{"compound": "gaseous OsH2", "system": "name: osmium dihydride", "method": "ωB97X-D3(BJ)", "q_Hirshfeld(Os) [e]": 0.15, "Hirshfeld charge per H atom [e]": -0.07, "net Hirshfeld spin population at the Os site": 2.01, "spin population (Hirshfeld) of each hydrogen atom": -0.01}